According to r²SCAN+rVV10, intralayer Al interstitial in free-standing monolayer 2H-WSe2 has a preferred charge state when the Fermi level lies at the middle of the band gap of 0.00 e.